Task: estimate the RPBE ΔSCF on r²SCAN+rVV10 geometries result for a surface Ta atom (bonded to H and 3 N, and to Si of the adsorbate; level with the adsorbate-free surface's top heavy atom) beside reacted SiMe3(NMe2) (split into C4H12NSi (on Ta), CH2 (on Ta) and H (on Ta)) on bare θ-TaN(0001), ending in Ta (coverage 1.12 per nm²) (remark: its lab check passed, but had no case like this; the surface is metastable, as it has a lower form; other products may be lower).
Answer: core-level Ta 4f7/2 binding-energy shift (relative to the substrate's own line) -0.81 eV

Q: What does r²SCAN ΔSCF on r²SCAN+rVV10 geometries give for a surface Ta atom (bonded to 6 O; 3.8 Å below the adsorbate-free surface's top heavy atom) beside intact adsorbed HfCl4 on amorphous Ta$_2$O$_5$ surface with OH at an areal density of 4.7 nm⁻² (coverage 0.79 per nm²) (remark: its lab check passed, but had no case like this; one small patch, and a learned potential made the glass; the surface is metastable, as it has a lower form; less sure for a transition metal in a compound)?
A: The core-level Ta 4f7/2 binding-energy shift (relative to the substrate's own line) is -0.11 eV, the initial-state part of the Ta 4f7/2 shift (relative to the substrate's own line) is -0.17 eV and the final-state (screening) part of the Ta 4f7/2 shift (relative to the substrate's own line) is 0.06 eV.

Q: What does r²SCAN ΔSCF on r²SCAN+rVV10 geometries give for a Ta atom (in C8H24N4Ta; bonded to 4 N, and to N of the surface) of the adsorbed product of the step N-H* + Ta(NMe2)5 → N-Ta(NMe2)4* + HNMe2 on fully NH-covered TiN(111), with NH on the N sites that continue the bulk lattice (coverage 1.08 per nm²) (remark: not checked against measurements; an idealized termination; the product may have lower forms; less sure for a transition metal in a compound)?
A: The core-level Ta 4f7/2 binding-energy shift (relative to Ta bonded to 5 N in gaseous Ta(NMe2)5, after adding the adsorbate-free surface's work function) is -2.01 eV, the initial-state part of the Ta 4f7/2 shift (relative to Ta bonded to 5 N in gaseous Ta(NMe2)5, after adding the adsorbate-free surface's work function) is -0.18 eV and the final-state (screening) part of the Ta 4f7/2 shift (relative to Ta bonded to 5 N in gaseous Ta(NMe2)5, after adding the adsorbate-free surface's work function) is -1.83 eV.

Task: estimate the PBEsol ΔSCF on r²SCAN+rVV10 geometries result for a Ta atom (in C12H29N3Ta; bonded to 3 N, and to Si of the surface) of reacted Ta(NtBu)(NEt2)3 (split into C12H29N3Ta (on Si) and C4H10N (on Si)) on bare Si(100), with buckled dimers (p(2×2)) (coverage 0.42 per nm²) (remark: not checked against measurements; other products may be lower; less sure, as electrons probably drifted into a level that the hole pulls down; less sure for a transition metal in a compound).
Answer: core-level Ta 4f7/2 binding-energy shift (relative to Ta bonded to 4 N in gaseous Ta(NtBu)(NEt2)3) 0.62 eV